DFT results

Task: estimate the HSE06 hybrid DFT result for a vacancy of Sn beside a vacancy of S in free-standing monolayer 1T-SnS2 (remark: depends on the cell's size; not checked against measurements).
Answer: association energy (neutral pair from neutral constituents, positive = bound) 2.02 eV

Q: What does rev-vdW-DF2 give for vacancy–impurity complex O_B–V_N in 2D h-BN (free-standing monolayer) (remark: the same atoms are lower as another defect; not checked against measurements)?
A: The association energy (neutral pair from neutral constituents, positive = bound) is 6.14 eV.

Q: What does HSE06 hybrid DFT give for Ag on Pd's site beside a vacancy of Se in free-standing monolayer PdSe2 (pentagonal) (remark: not checked against measurements)?
A: The association energy (neutral pair from neutral constituents, positive = bound) is 0.67 eV.

Task: estimate the r2SCAN meta-GGA result for Pt-Al divacancy in Pt2Al3 in P-3m1 (remark: not checked against measurements).
Answer: association energy (Al vacancy and Pt vacancy, positive = bound) 0.53 eV

Q: What does r²SCAN+rVV10 give for a vacancy of Te beside a vacancy of Te across the layer in free-standing monolayer 2H-WTe2 (remark: not checked against measurements)?
A: The association energy (neutral pair from neutral constituents, positive = bound) is 1.06 eV.

Task: estimate the RPBE result for Al_Ti–V_Ti defect complex in orthorhombic Al2Ti in Cmmm, no. 65 (with the a axis shorter than b) (remark: not checked against measurements; uses lower magnetic states in which it wasn't relaxed).
Answer: association energy (Ti vacancy and Al on Ti's site, positive = bound) 0.15 eV

Q: What does r²SCAN+rVV10 give for free-standing 2H-WSe2 monolayer with W replacing one Se atom and a neighbouring Se atom missing from the same plane (remark: not checked against measurements)?
A: The association energy (neutral pair from neutral constituents, positive = bound) is 0.94 eV.

Task: estimate the DFT (PBEsol) result for Ru_Al–V_Al defect complex in tetragonal Ru2Al3 in I4/mmm, no. 139 (remark: not checked against measurements; its lowest form is Ru vacancy plus 2 × Ru on Al's site; uses lower magnetic states in which it wasn't relaxed).
Answer: association energy (Ru vacancy and 2 × Ru on Al's site, positive = bound) 2.39 eV

Task: estimate the RPBE result for paired Rh and Al vacancies in cubic rhodium aluminide in Pm-3m, no. 221 (remark: not checked against measurements).
Answer: association energy (Al vacancy and Rh vacancy, positive = bound) -0.20 eV

Q: What does DFT (PBEsol) give for Al-Mo divacancy in Al5Mo in R-3c (remark: not checked against measurements)?
A: The association energy (Al vacancy and Mo vacancy, positive = bound) is 0.06 eV.

Q: What does RPBE give for paired Sc and Si vacancies in orthorhombic scandium monosilicide in Cmcm, no. 63 (remark: not checked against measurements)?
A: The association energy (Si vacancy and Sc vacancy, positive = bound) is 0.77 eV.

Q: What does RPBE give for Al_Y–V_Y defect complex in hexagonal Al3Y in P63/mmc, no. 194 (remark: not checked against measurements)?
A: The association energy (Y vacancy and Al on Y's site, positive = bound) is 0.14 eV.

Q: What does rev-vdW-DF2 give for Ti on Mo's site beside O on S's site in free-standing monolayer 2H-MoS2 (remark: not checked against measurements)?
A: The association energy (neutral pair from neutral constituents, positive = bound) is 0.48 eV.

Q: What does RPBE give for paired Ru and Si vacancies in orthorhombic Ru2Si in Pnma, no. 62 (remark: not checked against measurements; its lowest form is 2 × Ru vacancy plus Ru on Si's site)?
A: The association energy (2 × Ru vacancy and Ru on Si's site, positive = bound) is 0.54 eV.

Task: estimate the r²SCAN+rVV10 result for free-standing 2H-WS2 monolayer with P replacing one S atom and a neighbouring S atom missing from the same plane (remark: not checked against measurements).
Answer: association energy (neutral pair from neutral constituents, positive = bound) 0.12 eV

Task: estimate the r2SCAN meta-GGA result for Pt_Al–V_Al defect complex in cubic PtAl in P213, no. 198 (remark: not checked against measurements).
Answer: association energy (Al vacancy and Pt on Al's site, positive = bound) 0.33 eV